First-principles data

tetragonal β-Bi2O3(001) surface, 8.3 Å film by GGA-PBEsol -> surface energy 0.67 J/m2
rhenium telluride ReTe2 (space group Pa-3), (001) slab, 13.1 Å film by GGA-PBEsol -> average DOS within approximately ±0.2 eV of the Fermi level 0.619 states/eV per atom